a-Si3N4 with 4.3 NH2/nm² and 4.3 NH/nm², MoO2Cl2 adsorbed on a full inhibitor layer of hexafluoroacetylacetone (enol) (bound by Hhfac + NH2* → C5HO2F6* + NH3; 1.7 per nm²), less one molecule per cell,, 1.16 nm² cell; transition-state theory on HSE06-D3(BJ)//r²SCAN+rVV10 (remark: not checked against measurements; one patch of a glass that a learned potential made; the slab has a lower form; with estimated vibrations); molecular desorption activation energy from the local Arrhenius slope at 400 °C 1.23 eV; common logarithm of k_des in s⁻¹ for the molecularly adsorbed species leaving intact at 250 °C 5.4; common logarithm of k_des in s⁻¹ for the molecularly adsorbed species leaving intact at 400 °C 8.1; common logarithm of k_des in s⁻¹ for the molecularly adsorbed species leaving intact at 550 °C 9.7
OH-terminated amorphous HfO2 (6.7 OH nm⁻²), hexafluoroacetylacetone (enol) adsorbed, 1.19 nm² cell; transition-state theory on optB88-vdW//r²SCAN+rVV10 (remark: not checked against measurements; one patch of a glass that a learned potential made); molecular desorption activation energy from the local Arrhenius slope at 250 °C 1.13 eV; common logarithm of k_des in s⁻¹ for the molecularly adsorbed species leaving intact at 150 °C 4.6; common logarithm of k_des in s⁻¹ for the molecularly adsorbed species leaving intact at 250 °C 7.2; common logarithm of k_des in s⁻¹ for the molecularly adsorbed species leaving intact at 350 °C 8.9; common logarithm of k_des in s⁻¹ for the molecularly adsorbed species leaving intact at 450 °C 10.1